First-principles data

We ran TASK on C on O's site with added H near the interface of amorphous SiO2 on amorphous InGaZnO4 (model 2) (1.7 Å into the amorphous SiO2 from interface 1) (remark: one site in one model; the same calculation in HSE06 missed its lab check) and found that its thermodynamic transition level ε(+1/0) relative to the valence band maximum of amorphous InGaZnO4 is 1.85 eV.